Simulation summary

Rb$_{2}$Lu$_{2}$HfO$_{6}$ [C2/m, no. 12]
functional: r2SCAN+rVV10
average volume per atom: 16.9 Å3/atom

Sc$_{4}$Au$_{3}$In [Im-3m, no. 229]
functional: DFT (r2SCAN)
E$_{form}$: -0.76 eV per atom